Computed values

baddeleyite (ZrO2), Y_Zr-C_O, most stable configuration of each charge state
functional: HSE06
remark: the supercell may bias an open shell's anisotropy; not checked against measurements
lowest principal value of the elastic dipole (positive if it expands the crystal) (charge +2, Fermi level at the valence band top): 0.1 eV
middle principal value of the elastic dipole (positive if it expands the crystal) (charge +2, Fermi level at the valence band top): 10.3 eV
highest principal value of the elastic dipole (positive if it expands the crystal) (charge +2, Fermi level at the valence band top): 12.2 eV

GaN, Mg_Ga-Li_Ga, most stable configuration of each charge state
functional: HSE06
remark: the pair may not be bound; not checked against measurements
lowest principal value of the elastic dipole (positive if it expands the crystal) (charge -3, Fermi level at the valence band top): 6.0 eV
middle principal value of the elastic dipole (positive if it expands the crystal) (charge -3, Fermi level at the valence band top): 6.4 eV
highest principal value of the elastic dipole (positive if it expands the crystal) (charge -3, Fermi level at the valence band top): 9.7 eV

wurtzite AlN in P63mc, B on Al's site next to Zr on Al's site, in its lowest form at each charge
functional: r2SCAN
remark: not checked against measurements
lowest principal value of the elastic dipole (positive if it expands the crystal) (charge +1, Fermi level at the valence band top): -4.7 eV
middle principal value of the elastic dipole (positive if it expands the crystal) (charge +1, Fermi level at the valence band top): -2.6 eV
highest principal value of the elastic dipole (positive if it expands the crystal) (charge +1, Fermi level at the valence band top): 0.5 eV

4H-SiC in P63mc, Sc on Si's site next to vanadium (V, which isn't a vacancy) on Si's site, in its lowest form at each charge
functional: HSE06
remark: not checked against measurements
lowest principal value of the elastic dipole (positive if it expands the crystal) (charge -1, Fermi level at the valence band top): 17.3 eV
middle principal value of the elastic dipole (positive if it expands the crystal) (charge -1, Fermi level at the valence band top): 18.6 eV
highest principal value of the elastic dipole (positive if it expands the crystal) (charge -1, Fermi level at the valence band top): 22.9 eV

beta-Ga2O3, Mg_Ga-Al_Ga, most stable configuration of each charge state
functional: HSEsol
remark: the supercell may bias an open shell's anisotropy; not checked against measurements
lowest principal value of the elastic dipole (positive if it expands the crystal) (charge 0): -0.6 eV
middle principal value of the elastic dipole (positive if it expands the crystal) (charge 0): 1.0 eV
highest principal value of the elastic dipole (positive if it expands the crystal) (charge 0): 1.6 eV

diamond cubic Si in Fd-3m, Au on Si's site next to Bi on Si's site, in its lowest form at each charge
functional: r2SCAN
remark: the spin is unsure
lowest principal value of the elastic dipole (positive if it expands the crystal) (charge 0): 1.9 eV
middle principal value of the elastic dipole (positive if it expands the crystal) (charge 0): 14.7 eV
highest principal value of the elastic dipole (positive if it expands the crystal) (charge 0): 17.1 eV

ZrSiO4 in I41/amd, P_Si-La_Zr, most stable configuration of each charge state
functional: HSE06
remark: not checked against measurements
lowest principal value of the elastic dipole (positive if it expands the crystal) (charge 0): 18.6 eV
middle principal value of the elastic dipole (positive if it expands the crystal) (charge 0): 22.6 eV
highest principal value of the elastic dipole (positive if it expands the crystal) (charge 0): 23.1 eV

monoclinic HfO2, Al_Hf-Al_Hf, most stable configuration of each charge state
functional: r2SCAN
remark: not checked against measurements
lowest principal value of the elastic dipole (positive if it expands the crystal) (charge 0): -29.0 eV
middle principal value of the elastic dipole (positive if it expands the crystal) (charge 0): -12.1 eV
highest principal value of the elastic dipole (positive if it expands the crystal) (charge 0): -0.1 eV

θ-Al2O3 in C2/m, Si_Al-Si_Al, most stable configuration of each charge state
functional: HSE06
remark: not checked against measurements
lowest principal value of the elastic dipole (positive if it expands the crystal) (charge 0): -13.1 eV
middle principal value of the elastic dipole (positive if it expands the crystal) (charge 0): -0.6 eV
highest principal value of the elastic dipole (positive if it expands the crystal) (charge 0): 4.3 eV

InP, P_In-Mg_In, most stable configuration of each charge state
functional: DD-r2SCAN
lowest principal value of the elastic dipole (positive if it expands the crystal) (charge 0): -9.4 eV
middle principal value of the elastic dipole (positive if it expands the crystal) (charge 0): -8.2 eV
highest principal value of the elastic dipole (positive if it expands the crystal) (charge 0): -0.5 eV

beta-Si3N4 in P63/m, Mg_Si-C_N, most stable configuration of each charge state
functional: HSE06
remark: the pair may not be bound; the supercell may bias an open shell's anisotropy; not checked against measurements
lowest principal value of the elastic dipole (positive if it expands the crystal) (charge -2, Fermi level at the valence band top): 15.4 eV
middle principal value of the elastic dipole (positive if it expands the crystal) (charge -2, Fermi level at the valence band top): 21.9 eV
highest principal value of the elastic dipole (positive if it expands the crystal) (charge -2, Fermi level at the valence band top): 28.0 eV

AlAs, Be_Al-Be_Al, most stable configuration of each charge state
functional: HSEsol
remark: not checked against measurements
lowest principal value of the elastic dipole (positive if it expands the crystal) (charge -1, Fermi level at the valence band top): -14.3 eV
middle principal value of the elastic dipole (positive if it expands the crystal) (charge -1, Fermi level at the valence band top): -8.6 eV
highest principal value of the elastic dipole (positive if it expands the crystal) (charge -1, Fermi level at the valence band top): -8.3 eV

tetragonal rutile SnO2, point defect Sc_Sn, most stable configuration of each charge state
functional: HSE06
remark: not checked against measurements
lowest principal value of the elastic dipole (positive if it expands the crystal) (charge -1, Fermi level at the valence band top): 1.2 eV
middle principal value of the elastic dipole (positive if it expands the crystal) (charge -1, Fermi level at the valence band top): 2.9 eV
highest principal value of the elastic dipole (positive if it expands the crystal) (charge -1, Fermi level at the valence band top): 5.2 eV

wurtzite BeO, V_Be-Ti_Be, ground-state configuration along the migration path
functional: r2SCAN
remark: a rival form or path lies close; not checked against measurements
lowest principal value of the elastic dipole (positive if it expands the crystal) (charge 0): 3.5 eV
middle principal value of the elastic dipole (positive if it expands the crystal) (charge 0): 13.6 eV
highest principal value of the elastic dipole (positive if it expands the crystal) (charge 0): 18.4 eV

HfSiO4 in I41/amd, F on O's site next to N on O's site, in its lowest form at each charge
functional: HSE06
remark: not checked against measurements
lowest principal value of the elastic dipole (positive if it expands the crystal) (charge 0): 1.5 eV
middle principal value of the elastic dipole (positive if it expands the crystal) (charge 0): 2.9 eV
highest principal value of the elastic dipole (positive if it expands the crystal) (charge 0): 9.6 eV

bixbyite Y2O3, point defect Ni_i, ground-state configuration along the migration path
functional: PBEsol
remark: the supercell may bias an open shell's anisotropy; not checked against measurements
lowest principal value of the elastic dipole (positive if it expands the crystal) (charge +2, Fermi level at the valence band top): 2.8 eV
middle principal value of the elastic dipole (positive if it expands the crystal) (charge +2, Fermi level at the valence band top): 2.8 eV
highest principal value of the elastic dipole (positive if it expands the crystal) (charge +2, Fermi level at the valence band top): 9.4 eV

MgO, V_O-Ti_Mg, most stable configuration of each charge state
functional: HSE06
remark: the supercell may bias an open shell's anisotropy; not checked against measurements
lowest principal value of the elastic dipole (positive if it expands the crystal) (charge -1, Fermi level at the valence band top): 5.0 eV
middle principal value of the elastic dipole (positive if it expands the crystal) (charge -1, Fermi level at the valence band top): 10.4 eV
highest principal value of the elastic dipole (positive if it expands the crystal) (charge -1, Fermi level at the valence band top): 10.4 eV

rhombohedral LaAlO3 in R-3c, Ti on Al's site, in its lowest form at each charge
functional: HSE06
remark: rough, as the host's stress is far from linear; the supercell may bias an open shell's anisotropy; not checked against measurements
lowest principal value of the elastic dipole (positive if it expands the crystal) (charge 0): 7.7 eV
middle principal value of the elastic dipole (positive if it expands the crystal) (charge 0): 11.9 eV
highest principal value of the elastic dipole (positive if it expands the crystal) (charge 0): 13.3 eV

hexagonal La2O3 in P-3m1, interstitial Pd, in the lowest form on its migration path
functional: HSE06
remark: a rival form or path lies close; not checked against measurements
lowest principal value of the elastic dipole (positive if it expands the crystal) (charge 0): 13.2 eV
middle principal value of the elastic dipole (positive if it expands the crystal) (charge 0): 14.5 eV
highest principal value of the elastic dipole (positive if it expands the crystal) (charge 0): 26.3 eV

α-CaF2, point defect Be_i, ground-state configuration along the migration path
functional: r2SCAN
remark: a rival form or path lies close; not checked against measurements
lowest principal value of the elastic dipole (positive if it expands the crystal) (charge +2, Fermi level at the valence band top): 9.9 eV
middle principal value of the elastic dipole (positive if it expands the crystal) (charge +2, Fermi level at the valence band top): 13.8 eV
highest principal value of the elastic dipole (positive if it expands the crystal) (charge +2, Fermi level at the valence band top): 13.8 eV

cubic BAs, point defect Zr_i, ground-state configuration along the migration path
functional: r2SCAN
remark: not checked against measurements
lowest principal value of the elastic dipole (positive if it expands the crystal) (charge 0): 12.9 eV
middle principal value of the elastic dipole (positive if it expands the crystal) (charge 0): 12.9 eV
highest principal value of the elastic dipole (positive if it expands the crystal) (charge 0): 52.5 eV